First-principles data

crystal	symmetry	case	method	remark	distance from the K atom to its nearest neighbour, N (charge -2) [Å]	displacement of the K atom from the lattice site (charge -2) [Å]
monoclinic InAl7N8	Cm, No. 8	K_In center, an ordered alloy	HSE06	this charge state isn't settled	2.34	0.17